We ran r2SCAN+rVV10 on acetylacetone (enol) adsorbed on GaN(0001), with H on three in four of the top Ga atoms (coverage 0.95 per nm², reacted: C5H9O2 (with H from the surface, on Ga)) (remark: not checked against measurements; the slab has an unscreened polarization field; other products may be lower) and found that its reactive adsorption energy from the gas (negative if exothermic) is -2.07 eV.
When WF6 on AlN(10-10) with OH on all top Al sites and H on all top N sites, one per site (coverage 1.08 per nm², reacted: WOF6 (with O from the surface, on Al)) is calculated with ωB97M-V//r2SCAN+rVV10 (remark: not checked against measurements; the surface is metastable, as it has a lower form; other products may be lower), the reactive adsorption energy from the gas (negative if exothermic) is -1.53 eV.
We ran HSE06-D3//r2SCAN+rVV10 on ZrCl4 adsorbed on Si(111), with one F on each top Si atom (coverage 0.87 per nm², reacted: split into ZrFCl3 (with F from the surface, on F) and Cl (on Si), 1 Zr-Cl bond opened) (remark: not checked against measurements; an idealized termination; other products may be lower) and found that its reactive adsorption energy from the gas (negative if exothermic) is -0.58 eV.
We ran rev-vdW-DF2//r2SCAN+rVV10 on OH adsorbed on α-cristobalite SiO2(101) with 4.9 Si-H per nm² (coverage 0.61 per nm², reacted: its O on 1 Si, H came loose from the slab, and in the surface 1 Si-H bond opened) (remark: not checked against measurements; other products may be lower) and found that its reactive adsorption energy from the gas (negative if exothermic) is -1.72 eV.
When MoO2Cl2 on unpassivated, bare Ru(10-10) (coverage 1.09 per nm², reacted: split into MoO2Cl (on Ru) and Cl (on Ru), 1 Mo-Cl bond opened) is calculated with vdW-DF2 (remark: the same calculation in r2SCAN+rVV10 missed its lab check; other products may be lower), the reactive adsorption energy from the gas (negative if exothermic) is -3.14 eV.
We ran RPBE-D3//r2SCAN+rVV10 on Si2H6 on the pristine bixbyite Y2O3 (111) surface (coverage 0.52 per nm², reacted: split into SiH3 (on Y) and SiH3 (on O), 1 Si-Si bond opened) (remark: not checked against measurements; other products may be lower) and found that its reactive adsorption energy from the gas (negative if exothermic) is -1.76 eV.
We ran r2SCAN+rVV10 on Hf(NMe2)4 adsorbed on bare anatase TiO2(001) (coverage 0.78 per nm², reacted: split into HfC6H18N3 (on O and Ti) and C2H6N (on Ti), 1 Hf-N bond opened) (remark: not checked against measurements; the real surface's reconstruction is left out; the surface is metastable, as it has a lower form; other products may be lower) and found that its reactive adsorption energy from the gas (negative if exothermic) is -5.37 eV.
When C2H4 adsorbed on Si0.5Ge0.5(100) with OH on the Si and H on the Ge of each dimer, on alternate sides of the row (coverage 0.82 per nm², reacted: 1 of its C on 1 Si, 1 of its C on 1 Ge, inserted into a surface bond, and in the surface 1 Ge-Si bond opened) is calculated with rev-vdW-DF2//r2SCAN+rVV10 (remark: not checked against measurements; one random arrangement of the alloy; other products may be lower), the reactive adsorption energy from the gas (negative if exothermic) is -1.14 eV.
We ran rev-vdW-DF2//r2SCAN+rVV10 on Hf(NEtMe)4 adsorbed on Ge(100)-(2×1), with one OH and one H on each dimer, and every OH on the same side of the row (coverage 0.39 per nm², reacted: HfC12H33N4 (with H from the surface, on O)) (remark: not checked against measurements; other products may be lower) and found that its reactive adsorption energy from the gas (negative if exothermic) is -2.21 eV.
We ran vdW-DF2 on SiH2Cl2 on clean IrO2(110) (coverage 0.83 per nm², reacted: split into SiHCl (on Ir and O), H (on O) and Cl (on Ir), 1 Si-H and 1 Si-Cl bonds opened) (remark: the same calculation in r2SCAN+rVV10 missed its lab check; the thin slab distorts; other products may be lower) and found that its reactive adsorption energy from the gas (negative if exothermic) is -3.59 eV.
We ran ωB97M-V//r2SCAN+rVV10 on O3 adsorbed on InP(100)-(2×2), ending in P dimers with one H each (coverage 0.72 per nm², reacted: split into O (on In and P) and 2 × O (on P), 2 O-O bonds opened) (remark: not checked against measurements; other products may be lower) and found that its reactive adsorption energy from the gas (negative if exothermic) is -10.41 eV.
We ran r2SCAN+rVV10 on SiH(NMe2)3 adsorbed on bare monoclinic HfO2(001) (coverage 0.95 per nm², reacted: split into SiC4H13N2 (on Hf and O) and C2H6N (on Hf), 1 Si-N bond opened) (remark: not checked against measurements; the surface is metastable, as it has a lower form; other products may be lower) and found that its reactive adsorption energy from the gas (negative if exothermic) is -3.47 eV.
When WCl5 adsorbed on bare bixbyite In2O3(111) (coverage 0.56 per nm², reacted: split into WCl4 (on In and O) and Cl (on In), 1 W-Cl bond opened) is calculated with rev-vdW-DF2//r2SCAN+rVV10 (remark: not checked against measurements; other products may be lower), the reactive adsorption energy from the gas (negative if exothermic) is -2.87 eV.
We ran rev-vdW-DF2//r2SCAN+rVV10 on SiMe3(NMe2) adsorbed on GaAs(100)-(2×2), ending in As dimers with one H each (coverage 0.78 per nm², reacted: SiC5H16N (with H from the surface, unbound)) (remark: not checked against measurements; other products may be lower) and found that its reactive adsorption energy from the gas (negative if exothermic) is -0.71 eV.
When HBr adsorbed on hydroxylated tetragonal SrTiO3(001), SrO-ended, with 3.3 OH that bridge two Sr and 3.3 lattice OH per nm² (coverage 0.83 per nm², reacted: split into Br (on Sr) and H (on O), 1 Br-H bond opened) is calculated with RPBE-D3//r2SCAN+rVV10 (remark: not checked against measurements; the real surface's reconstruction is left out; the surface is metastable, as it has a lower form; other products may be lower), the reactive adsorption energy from the gas (negative if exothermic) is -2.13 eV.
When HCOOH adsorbed on bare β-Si3N4(0001) (coverage 0.67 per nm², reacted: split into OH (on Si) and CHO (on N and Si), 1 C-O bond opened) is calculated with rev-vdW-DF2//r2SCAN+rVV10 (remark: not checked against measurements; the surface is metastable, as it has a lower form; other products may be lower), the reactive adsorption energy from the gas (negative if exothermic) is -5.54 eV.
We ran vdW-DF2 on CF2 adsorbed on the Pt(111)(2×2)-O surface with O in fcc hollows at 1/4 ML (coverage 0.94 per nm², reacted: COF2 (with O from the surface, unbound)) (remark: not checked against measurements; other products may be lower) and found that its reactive adsorption energy from the gas (negative if exothermic) is -3.02 eV.
We ran vdW-DF2 on H2O2 on unpassivated, bare Ni(111) (coverage 1.20 per nm², reacted: split into 2 × OH (on Ni), 1 O-O bond opened) (remark: the same calculation in r2SCAN+rVV10 missed its lab check; other products may be lower) and found that its reactive adsorption energy from the gas (negative if exothermic) is -3.94 eV.
When CF2 on hydroxylated MgO(111) with a bridging-OH density of 13.1 per nm² (coverage 1.09 per nm², reacted: split into CHOF (with OH from the surface, unbound) and F (on Mg), 1 C-F bond opened) is calculated with r2SCAN+rVV10 (remark: not checked against measurements; other products may be lower), the reactive adsorption energy from the gas (negative if exothermic) is -2.44 eV.
We ran rev-vdW-DF2//r2SCAN+rVV10 on SiH3(NMe2) adsorbed on fluorinated rutile SnO2(110), with 4.7 terminal F and 4.7 bridging F per nm² (coverage 0.78 per nm², reacted: its Si on 2 F, rearranged, and in the adsorbate 1 Si-H bond opened and 1 N-H bond formed) (remark: not checked against measurements; electrons probably enter the slab's conduction band, so it's sensitive to the cell and method; depends on the slab's thickness; other products may be lower) and found that its reactive adsorption energy from the gas (negative if exothermic) is -3.63 eV.
When GaMe3 adsorbed on bare tetragonal W2N(001), of the β-Mo2N type (coverage 0.68 per nm², reacted: split into GaCH3 (on W) and 2 × CH3 (on W), 2 Ga-C bonds opened) is calculated with r2SCAN+rVV10 (remark: this method missed its lab check; the surface is metastable, as it has a lower form; other products may be lower), the reactive adsorption energy from the gas (negative if exothermic) is -3.53 eV.
When F2 on unpassivated, bare Pd(111) (coverage 0.95 per nm², reacted: split into 2 × F (on Pd), 1 F-F bond opened) is calculated with RPBE (remark: the same calculation in r2SCAN+rVV10 missed its lab check), the reactive adsorption energy from the gas (negative if exothermic) is -3.80 eV.
When SiMe3(NHSiMe3) adsorbed on bare wurtzite ZnO(10-10) (coverage 0.54 per nm², reacted: split into Si2C5H16N (on O and Zn) and CH3 (on Zn), 1 Si-C bond opened) is calculated with ωB97M-V//r2SCAN+rVV10 (remark: not checked against measurements; other products may be lower), the reactive adsorption energy from the gas (negative if exothermic) is -2.71 eV.
We ran HSE06-D3//r2SCAN+rVV10 on atomic N adsorbed on hydroxylated α-Al2O3(1-102), with 4.1 terminal OH and 4.1 bridging OH per nm² (coverage 0.82 per nm², reacted: NH (with H from the surface, on Al and O)) (remark: not checked against measurements; other products may be lower) and found that its reactive adsorption energy from the gas (negative if exothermic) is -2.42 eV.
When phenol adsorbed on bare monoclinic ZrO2(-111) (coverage 0.75 per nm², reacted: split into C6H5O (on Zr) and H (on O), 1 O-H bond opened) is calculated with r2SCAN+rVV10 (remark: other products may be lower), the reactive adsorption energy from the gas (negative if exothermic) is -2.22 eV.